Formula  Symmetry  experimental value  Method  Remark  Result
ordered AlP0.75As0.25  Pmm2  -  DFT-HSE06  -  calculated minimum direct band gap 2.160 eV; Hill-averaged shear modulus G_H 49.82 GPa; VRH Young's modulus 125.4 GPa; ν_VRH 0.259; Vickers hardness predicted by an empirical model 7.523 GPa; longitudinal sound velocity v_l (polycrystalline) 7.501 km s⁻¹
Ga4Al3As7  R3m  -  DFT-PBEsol  -  longitudinal sound velocity v_l (polycrystalline) 5.228 km s⁻¹; polycrystalline shear wave velocity 3.003 km s⁻¹; θ_D from elastic constants 350.6 K
Ti4WRu3  P4/mmm  -  DFT-r2SCAN  -  theoretical density 9.527 g/cc; mean nearest-neighbor separation 2.667 Å; unit-cell parameter a 3.077 Å; c lattice constant 12.49 Å; average distance from the Ru site to its 14 nearest neighbors 2.843 Å
HInS2  R3m  -  PBEsol+D3(BJ)  -  average volume per atom 19.4 Å3/atom
L12 Ni3Fe  Pm-3m  ordered moment 2.97 μB (Cu3Au type, for Fe, ordered, neutron diffraction)  DFT-HSE06  -  average DOS within approximately ±0.2 eV of the Fermi level 0.176 states/eV per atom; spin polarisation near the Fermi level 49.96 %; largest local magnetic moment (spin contribution) 3.569 Bohr magnetons
Y2TeH4  R-3m  -  HSEsol  -  compression modulus 83 GPa
Hf3WN4  Cmmm  -  HISS  -  calculated E_gap 0.00 eV
B6NP5  P3m1  -  PET-MAD-S 1.6 (machine-learned potential)  without LO-TO splitting  highest optical phonon frequency at Γ 1005 cm^-1
Ge3As4  Fd-3m  -  DFT-HSE06  -  average DOS within approximately ±0.4 eV of the Fermi level 0.458 states/eV per atom; maximum zone-centre phonon frequency ω_max of the modelled cell 227.7 cm^-1
BaAg2O2  I41/amd  -  DFT-PBEsol  -  average volume per atom 18.0 Å3/atom
Mg3Y3PdSi2  P-62m  -  HSE12s  -  calculated E_gap 0.00 eV
TiTe3 (titanium tritelluride)  P21/m  -  DFT (LDA)  -  average DOS within approximately ±0.4 eV of the Fermi level 0.408 states/eV per atom